DFT results

| compound | symmetry | system | functional | result |
|---|---|---|---|---|
| orthorhombic CoCuLaSrO5 | Pmm2 | transition: Néel | PBE+U linear response | linear-response Curie–Weiss temperature ΘCW -705 K; magnon band width W_mag (linear-response method) 594 meV; spin-wave velocity vsw from linear-response theory 73.8 km s⁻¹ |
| BaMnAsH | P4/nmm | transition: Néel | PBE linear response | linear-response Curie–Weiss temperature ΘCW -2666 K; magnon band width W_mag (linear-response method) 144 meV; spin-wave velocity vsw from linear-response theory 39.3 km s⁻¹ |
| tetragonal Mn2CaGe2 | I4/mmm | transition: Néel | PBE linear response | linear-response Curie–Weiss temperature ΘCW 843 K |
| hexagonal V2KRbH6 | P-6m2 | transition: Néel | r2SCAN linear response | linear-response Curie–Weiss temperature ΘCW -1379 K; magnon band width W_mag (linear-response method) 319 meV; spin-wave velocity vsw from linear-response theory 124.2 km s⁻¹ |
| hexagonal Ni3Mn2Ge3 | P6_3/mcm | transition: Curie | PBE linear response | linear-response Curie–Weiss temperature ΘCW -997 K |
| orthorhombic FeNiLiO3 | Imm2 | - | r2SCAN linear response | linear-response Curie–Weiss temperature ΘCW -303 K |
| MnCo3N | Pm-3m | transition: Curie | PBE linear response | linear-response Curie–Weiss temperature ΘCW 887 K; magnon band width W_mag (linear-response method) 605 meV |
| tetragonal CoRbCl3 | P4/mmm | transition: Néel | PBE+U linear response | linear-response Curie–Weiss temperature ΘCW -333 K; magnon band width W_mag (linear-response method) 56 meV; spin-wave velocity vsw from linear-response theory 25.7 km s⁻¹ |